{"compound": "clean Cu2O(111)", "system": "ordered monolayer of the sulfonic acid C8H18O3S (R-SO3H → RSO3* + H*, R = octyl, H* on a surface anion), 3.23 molecules per nm², 1 per cell", "method": "r2SCAN+rVV10 on rev-vdW-DF2 geometries", "remark": "not checked against measurements; a non-stoichiometric surface may be more stable; includes a rearrangement of the surface", "ΔE_rxn per molecule (vs uncoated surface + gas, negative if favourable) [eV]": -2.83}
{"compound": "(111) face of bare copper", "system": "ordered monolayer of the thiol C12H23F3S (R-SH → RS* + ½ H2, R = 12,12,12-trifluorododecyl), 3.04 molecules per nm², 1 per cell", "method": "optB88-vdW on rev-vdW-DF2 geometries", "remark": "not checked against measurements; without the metal adatoms that real thiolates bind", "ΔE_rxn per molecule (vs uncoated surface + gas, negative if favourable) [eV]": -2.54}